Compound	Space group	Case	Theory	Remark	Result
AgInCuSn	Pm	-3% uniaxial strain along [001], other dimensions held	PBEsol	-	theoretical band gap 0.0 eV
Bi2 O1 Se1 Te1	R3m	-	PBE	doubtful: it includes the strain energy of another functional's geometry	energy of formation -0.4 eV per atom